Computed values

We ran r2SCAN+rVV10 on the etch step (*Si)GeCl3 + HCl(g) → *SiH + GeCl4(g) (HCl breaking the last Ge-Si back bond) on H-terminated Si(111) (one H per surface Si atom) (in-plane cell area of 1.15 nm²) and found that its Si–H distance of the newly created bond at the product geometry is 1.50 Å.